Calculated properties

compound, symmetry, system, theory, result
AlSiCN, "P3m1, No. 156", "(112̄0) surface, 6.2 Å thick film", WC, calculated band gap 2.10 eV
BaH₂I₂O₇, "C2/c, No. 15", "point defect S_O (site 4 of 4), on 1 of 14 sublattice sites", GW (G0W0@r2SCAN), calculated largest Eg near the Fermi energy 4.590 eV; calculated ε(lowest unoccupied) − ε(highest occupied) 4.590 eV